First-principles data

Si(100)-2×1 surface saturated with H–Si–Si–OH dimers, all oriented the same way within a row, Ga atom (bonded to 3 C, and to O of the surface) of intact adsorbed GaMe3, adsorbed at a surface density of 0.85 × 10¹⁴ per cm² / r2SCAN+rVV10 / Ga-C bond length (min): 1.97 Å / max. Ga-C bond distance: 1.99 Å / d(Ga–O_surf): 2.15 Å / height z (z = 0 at the top heavy atom of the adsorbate-free surface): 1.7 Å